Simulation summary

ordered Hf0.5Zr0.5O2 [No. 7], H_i center, overall spin moment 0 μB when the defect charge is +1, 1 μB when it is 0 by r2SCAN + one-dimensional multiphonon theory with HSE06 coupling (remark: one charge is never the lowest (negative U); from an extrapolated curve; near or past the s-wave limit, so it only shows fast capture; such values missed their lab check badly, and real capture can be far faster) -> electron trapping cross-section at room temperature, direct multiphonon mechanism, trap charge +1 before capture 7.2e-17 cm²
germanium, N_Ge-P_Ge pair, at the measured lattice, charge 0, C3v symmetry, local vibrational mode: the 2nd highest of 3, 2-fold degenerate by DFT-r2SCAN -> proportion of the vibrational mode's kinetic energy localised on the phosphorus of the defect 0.74, squared amplitude of the normalized mass-weighted eigenvector on a Ge atom 2.37 Å from the defect P, largest of 3 such values 0.08, kinetic energy fraction of the mode localized on the 2nd largest contributor of the 3 Ge neighbors at 2.37 Å from the defect P 0.08, 3rd largest fractional contribution to the mode kinetic energy among the 3 Ge neighbors 2.37 Å away from the P of the defect 0.08
Br in place of one Zr atom 4.3 Å below the Si-terminated ZrSi2(021) surface, axes c < a < b, Br relaxes off the site by rev-vdW-DF2 (remark: this method missed its lab check on pure metals; metastable, as a structure with a displaced host atom lies lower) -> substitution energy of Br for Zr (Br referenced to gas-phase HBr minus ½ H2, Zr to solid Zr) 5.97 eV
the reaction Ta(CH3)2* → Ta(CH3)* + CH3* on N-terminated ε-TaN(10-11) by rev-vdW-DF2 (remark: this method missed its lab check) -> forward barrier Ea,fwd, referenced to the adsorbed reactant 0.72 eV
amorphous InGaZnO4, O atom (bonded to 2 In, 1 Ga and 1 Zn at 2.09 to 2.18 Å), defect-free, quenched sample 2 by DFT-r2SCAN (remark: such values missed their lab check; a learned potential made the glass) -> nuclear quadrupole coupling constant C_Q of ¹⁷O -2.30 MHz, asymmetry parameter of the nuclear quadrupole interaction 0.69
cleavage of the IrOF–F bond in gas-phase IrOF2 by B2GP-PLYP-D3(BJ)//ωB97X-D3(BJ) (remark: not checked against measurements) -> bond dissociation energy (BDE) at 0 K 3.08 eV
zinc(II) oxide, Mo_Zn center, defect charge of +4 by DFT-r2SCAN (remark: rough, as a distortion around the defect is nearly unstable) -> Mo–O bond-stretching stiffness for each of the 4 O atoms closest to Mo 28.6 eV/Å²
amorphous Ga-Zn oxide (Ga:Zn = 5:1), O atom (bonded to 2 Ga and 1 Zn; 3.11 Å from the defect) at interstitial H (charge -1; as H on metal; nearest metals Zn at 1.7 Å, Ga at 1.7 Å, Zn at 3.1 Å, Ga at 3.2 Å and Zn at 3.2 Å) by DFT-r2SCAN (remark: not checked against measurements; a learned potential made the glass; usually not the lowest form at this charge; includes a lasting rearrangement of the glass; without the cell's charged background, about 0.2 eV higher per unit of positive charge; with the core hole its sign may differ) -> initial-state O 1s binding energy relative to the average for oxygen in the defect-free film -0.24 eV, O 1s binding energy shift in the initial-state approximation, relative to the same atom without the defect -0.10 eV
amorphous HfAl2O5, reaction Al-O + HF → Al-F + H-O of one molecule with one Al-O bond, at one 1.8 Å bond picked for a low transition state, with the attacked Al bonded to 4 O, and the leaving O to 3 Al at angles of 120° and 131° to the bond by rev-vdW-DF2 on r2SCAN+rVV10 geometries (remark: the same calculation in r2SCAN+rVV10 missed its lab check on reaction energies; a learned potential made the glass; other bonds change too; the search is unsure in glasses with a metal; the molecule falls apart with no barrier; includes a lasting rearrangement of the glass) -> energy of reaction from the separated gas molecule and glass, negative when energetically favored -1.08 eV
gas-phase reaction SnH3(iBu) → SnH2 + isobutane by CCSD(T)//PBE0-D3(BJ) (remark: not checked against measurements) -> one-step enthalpic barrier at 298 K 215.1 kJ/mol
H2O adsorbed on β-Si3N4(0001) with 6.0 Si-H and 6.0 NH per nm², coverage 0.67 per nm², intact by RPA@PBEsol//r2SCAN+rVV10 (remark: not checked against measurements) -> adsorption energy, defined as E(adsorbate/surface) − E(surface) − E(free adsorbate) -0.25 eV
aluminum antimonide [No. 216], N_Sb at the (111) intrinsic stacking fault, charge state 0, relative to its bulk site by HSE06 on r2SCAN geometries (VASP) (remark: not checked against measurements) -> segregation energy E_seg (negative if favourable) in locally hexagonal stacking, 0.5 Å from the fault centre on the anion-face side -0.007 eV, E_seg (hexagonal stacking, 3.1 Å from the fault midplane toward the cation face) -0.002 eV, E_site (cubic stacking, 4.0 Å from the fault midplane toward the anion face) 0.006 eV
amorphous In-Ga oxide (In:Ga = 2:1), Ga atom (bonded to 5 O; 2.70 Å from the defect) at interstitial H (charge -1; as a hydroxyl; nearest metals Ga at 2.4 Å, In at 2.4 Å, Ga at 2.4 Å, In at 2.7 Å and Ga at 2.7 Å) by HSE06 on r2SCAN geometries (remark: such values missed their lab check; a learned potential made the glass; the structure isn't a minimum in HSE06; metals trap two of the electrons, and in HSE06 such forms are almost never as stable as charge +1) -> quadrupole interaction constant C_Q of the ⁷¹Ga nucleus -25.2 MHz
substitution of H2O in [MoF(H2O)5]²⁺ by F⁻ to give [MoF2(H2O)4]⁺ in water by PBE0-D3(BJ)/SMD//B3LYP-D4 with no outer waters (remark: the same calculation in ωB97M-V/SMD missed its lab check; the method's mean absolute error on like measurements is 8.8 log units) -> log10 of the stability constant at 25 °C 19.1
amorphous Al2O3 surface bearing 7.2 OH groups per nm², inhibitor layer of 1,2,4-triazole (bound by triazole + OH* → C2H2N3* + H2O), 1.11 nm² supercell by r2SCAN+rVV10 (remark: this method missed its lab check on layers' densities and losses; one patch of a glass that a learned potential made; sensitive to the site; some protons have moved; the slab has a lower form) -> reaction energy per added molecule from 0 to 0.9 per nm² -0.58 eV, reaction energy per added molecule from 0.9 to 1.8 per nm² -0.49 eV
amorphous SiO2 surface bearing 4.1 OH groups per nm², reaction O-[C3H9Si]* + MoCl5 → O-MoCl4* + [C3H9Si]Cl at a full inhibitor layer of (dimethylamino)trimethylsilane (bound by SiMe3(NMe2) + H* → SiC3H9* + C2H7N; 2.8 per nm²), 1.45 nm² supercell, gas pressure 10 Pa by transition-state theory on optB88-vdW//r2SCAN+rVV10 (remark: not checked against measurements; one patch of a glass that a learned potential made; the slab has a lower form; with estimated vibrations) -> Arrhenius activation energy at 400 °C, relative to the adsorbed state 1.58 eV, log10(k/s⁻¹) from the adsorbed state at 400 °C 0.3, log10 of the reverse rate constant in s⁻¹ at 400 °C 3.9, log10 of the reactive uptake coefficient at 400 °C -11.7
gaseous SiEt(OMe)3, name: ethyltrimethoxysilane by binary-encounter-Bethe (BEB) theory on Hartree-Fock orbitals with an ωB97M-V threshold (remark: not checked against measurements) -> ionization rate constant Kiz for Maxwellian electrons at Te = 2 eV 2.4e-16 m³/s, ionization rate constant Kiz for Maxwellian electrons at Te = 3 eV 2.4e-15 m³/s, ionization rate constant Kiz for Maxwellian electrons at Te = 5 eV 1.9e-14 m³/s, ionization rate constant Kiz for Maxwellian electrons at Te = 10 eV 1.2e-13 m³/s
a 3-atom W cluster on Si(100)-(2×1), with one F on each dimer atom, lowest form found, including any reaction with the surface by r2SCAN+rVV10 (remark: this method missed its lab check; an atom lies within the surface; it reacts with the surface, and a lower structure may well be missing) -> island binding energy per atom with respect to well-separated adatoms (> 0 if bound) 1.31 eV, energy per atom relative to the bulk metal 2.44 eV, Eb = (E_slab + n E_atom − E_cluster/slab)/n 5.91 eV
onefold-coordinated O atom bonded to a single Hf near the interface of amorphous HfO2 on monolayer MoS2, 2.0 Å into the a-HfO2 from interface 1 by HISS (remark: one site in one model; the same calculation in HSE06 missed its lab check) -> effective correlation energy U_eff at charge state 0 -0.04 eV
the gas-phase dissociative electron attachment e⁻ + RhMeCl → RhCl + CH3⁻ by CCSD(T)//ωB97X-D3(BJ) (remark: not checked against measurements) -> thermodynamic threshold energy at 0 K 2.16 eV
gas-phase dissociative electron attachment e⁻ + ZnCl2(OMe2) → ZnCl(OMe2)⁻ (as loosely held pieces) + Cl by PBE0-D3(BJ)//ωB97X-D3(BJ) (remark: not checked against measurements) -> thermodynamic threshold energy at 0 K 2.69 eV
gas-phase reaction Cd(NMe2) → Cd + NMe2 by a collision-limit estimate on ωB97M-V//PBE0-D3(BJ) (remark: not checked against measurements; at the collision or kT/h limit) -> upper-limit estimate of log10(k∞ / s⁻¹) at T = 200 °C 13.0, upper-limit estimate of log10(k∞ / s⁻¹) at T = 300 °C 13.1
bixbyite indium sesquioxide [No. 206], Pd_i center by DD-RSH-CAM (remark: a lower state may be missing; a charge may not be stable; this method missed its lab check on levels) -> ZPL (e⁻ capture at q = +3) 2.34 eV, E_rel (e⁻ capture at q = +3) 1.42 eV, ⟨ħω⟩ (e⁻ capture, initial q = +3) 63 meV, lower limit of the Huang-Rhys parameter for electron capture at q = +3 22.5, classical nonradiative multiphonon (NMP) barrier for electron capture in charge state +3 0.15 eV, luminescence band maximum for radiative capture of an electron by the defect with charge +3 0.92 eV
cadmium telluride, As_Te-H_i pair, charge 0, C3v symmetry, local vibrational mode: the 3rd highest of 3, mostly of atoms other than the defect's H, 2-fold degenerate by HSE06 at r2SCAN's lattice -> harmonic vibrational frequency (64-site supercell, single k-point) 200 cm^-1